Simulation summary

ωB97M-V//ωB97X-D3(BJ) gives the gas-phase dissociation Se(NEtMe)2⁺ → Se(NEtMe)⁺ + NEtMe (remark: not checked against measurements; the ion is at best metastable) a dissociation energy at 0 K of 2.24 eV. HSE06 on r2SCAN geometries gives an O atom (bonded to 4 In; 3.77 Å from the defect) at an O vacancy holding two H (charge 0; as two H on metals; the missing O was bonded to 2 In and 2 Zn; nearest metals Zn at 2.1 Å, In at 2.3 Å, In at 2.5 Å, In at 3.0 Å and Zn at 3.3 Å) in amorphous ternary oxide containing indium and zinc in a mole ratio of 2 to 1 (remark: such values missed their lab check; a learned potential made the glass; includes a lasting rearrangement of the glass) an oxygen-17 quadrupolar coupling C_Q of -2.08 MHz. r2SCAN+rVV10 gives the band of the symmetric C-H stretch of CH3 bonded to N (6 modes per cell) at the reacting site after the step O-H* + Hf(NMe2)4 → O-Hf(NMe2)3* + HNMe2 on Si$_{0.5}$Ge$_{0.5}$(100), dimers OH-terminated on Si and H-terminated on Ge, alternating sides along the row (1.2 nm² cell) (remark: one random arrangement of the alloy; the product may have lower forms) a position of the band's lowest-lying mode in the harmonic approximation of 2902 cm-1 and a position of the band's highest-lying mode in the harmonic approximation of 2938 cm-1. HISS predicts that Al on Si's site with added H near the interface of nitrided SiO2 on 4H-SiC(11-20) (2.1 Å into the 4H-SiC from interface 1) (remark: one site in one model; its depth differs with its charge; not checked against measurements) has a reaction energy of defect passivation against molecular H$_2$, with the Fermi level half the band gap above the 4H-SiC valence band edge (positive if endothermic, negative if exothermic) of -0.84 eV.